Within DFT (r2SCAN), AlIn2N2P [I-4m2, No. 119] is found to have a V/N of 16.2 Å3/atom.